{"formula": "HPbSeBr", "sg": "#12", "case": "Te incorporated on the Br sublattice, 1 of 6 replaced", "xc": "DFT-HSE06", "computed largest gap near E_F [eV]": 1.707, "computed HOMO-LUMO gap [eV]": 0.000, "net spin magnetization integrated over the cell [μB]": 1, "maximum spin magnetic moment on a single atom [μB]": 0.406}
{"formula": "InSe₂", "case": "neutral Se on the In site in a sheet, supercell size: 24 atoms", "xc": "DFT-HSE06", "computed largest gap near E_F [eV]": 0.705, "computed HOMO-LUMO gap [eV]": 0.000}